[CCSD(T)//ωB97X-D3(BJ)] electron-induced dipolar dissociation of gaseous ZrF3(OH) into ZrF3⁺ and OH⁻ (remark: not checked against measurements): thermochemical threshold energy at 0 K = 11.75 eV
[CCSD(T)//ωB97X-D3(BJ)] the gas-phase ion-pair formation e⁻ + ZrCl2(OEt) → ZrCl2⁻ + OEt⁺ (rearranged) + e⁻ (remark: not checked against measurements): thermochemical threshold energy at 0 K = 10.16 eV
[r2SCAN-D4//ωB97X-D3(BJ)] the gas-phase dissociative ionization e⁻ + SeH(vinyl) → SeH⁺ + C2H3 + 2 e⁻ (remark: not checked against measurements): thermochemical threshold energy at 0 K = 12.79 eV
[PBE0-D3(BJ)//ωB97X-D3(BJ)] gas-phase ion-pair formation e⁻ + SiEt(OMe)2 → SiEt(OMe)⁺ + OCH3⁻ + e⁻ (remark: not checked against measurements): thermochemical threshold energy at 0 K = 9.52 eV
[ωB97M-V//ωB97X-D3(BJ)] the gas-phase dissociative electron attachment e⁻ + H2S → SH⁻ + H (remark: not checked against measurements): thermochemical threshold energy at 0 K = 1.59 eV
[ωB97M-V//ωB97X-D3(BJ)] electron-impact fragmentation of RhHCl2 gas into a rearranged RhHCl⁺ cation and the atomic anion Cl⁻ (remark: not checked against measurements; unsure, as CCSD(T) disagrees; a ground state's spin is unsure): thermochemical threshold energy at 0 K = 7.12 eV
[CCSD(T)//ωB97X-D3(BJ)] dissociative electron ionisation of an isolated RuHCl2 molecule giving neutral RuHCl, Cl⁺ and 2 outgoing electrons (remark: not checked against measurements; a ground state's spin is unsure): thermochemical threshold energy at 0 K = 16.72 eV
[r2SCAN-D4//ωB97X-D3(BJ)] dissociative electron capture by gaseous ZrCl4(AsH3) to give ZrCl3(AsH3)⁻ and atomic chlorine (remark: not checked against measurements): thermochemical threshold energy at 0 K = 3.34 eV
[B2GP-PLYP-D3(BJ)//ωB97X-D3(BJ)] gas-phase dissociative ionization e⁻ + SeMe(SH) → Se(SH)⁺ + CH3 + 2 e⁻ (remark: not checked against measurements; a ground state's spin is unsure): thermochemical threshold energy at 0 K = 11.34 eV
[CCSD(T)//ωB97X-D3(BJ)] gas-phase dissociative electron attachment e⁻ + AlH3(NCMe) → AlH3⁻ + MeCN, NCMe: acetonitrile (remark: not checked against measurements): thermochemical threshold energy at 0 K = 0.49 eV
[PBE0-D3(BJ)//ωB97X-D3(BJ)] dissociative electron capture by gaseous Ru(CO)2 to form the Ru(CO)⁻ anion and neutral CO (remark: not checked against measurements): thermochemical threshold energy at 0 K = 0.82 eV
[r2SCAN-D4//ωB97X-D3(BJ)] gas-phase dissociative ionization e⁻ + TiCp2Cl2 → TiCp2Cl⁺ + Cl + 2 e⁻ (remark: not checked against measurements): thermochemical threshold energy at 0 K = 9.97 eV
[ωB97M-V//ωB97X-D3(BJ)] gas-phase dissociative ionization e⁻ + Ir(chd) → Ir + chd⁺ + 2 e⁻, chd: 1,3-cyclohexadiene (remark: not checked against measurements; unsure, as CCSD(T) disagrees; includes a large, rough spin-orbit shift): thermochemical threshold energy at 0 K = 10.01 eV
[B2GP-PLYP-D3(BJ)//ωB97X-D3(BJ)] gas-phase dissociative electron attachment e⁻ + SnCl3(OMe) → SnCl3 + OCH3⁻ (remark: not checked against measurements): thermochemical threshold energy at 0 K = 1.57 eV
[PBE0-D3(BJ)//ωB97X-D3(BJ)] gas-phase dissociative ionization e⁻ + ZnMe2(SMe2) → ZnMe2⁺ + Me2S + 2 e⁻ (remark: not checked against measurements): thermochemical threshold energy at 0 K = 9.05 eV
[B2GP-PLYP-D3(BJ)//ωB97X-D3(BJ)] gas-phase dissociative electron attachment e⁻ + HfCp2F2 → HfCp2F⁻ + F (remark: not checked against measurements): thermochemical threshold energy at 0 K = 6.03 eV